At the r2SCAN+rVV10 level, the coherent interface of Rh(111) with Ru(0001) (matched at 1:1 surface cells, rotated by 0°, Ru strained by -0.6% and -0.6%) (remark: not checked against measurements; an idealized interface) shows a work of cleavage in Rh, interfacial layer retained at the interface of 5.16 J m⁻².

At the GGA-PBEsol level, the coincidence interface of Rh(111) with Ta-terminated WC-type TaN(0001) (matched at 16:13 surface cells, rotated by 13.9°, TaN strained by 1.5% and 1.5%) (remark: not checked against measurements; an idealized interface) shows a work of cleavage in Rh, interfacial layer retained at the interface of 3.85 J m⁻².